First-principles data

compound  system  theory  remark  E_seg relative to a substitutional site in bulk Rh (negative if bound) [eV]
Cl-doped Σ11 (113)[1-10] symmetric tilt grain boundary in fcc Rh  one Rh atom replaced by solute per 0.84 nm² of GB, 1.6 Å from the boundary plane  DFT-r2SCAN  this method missed its lab check  -0.35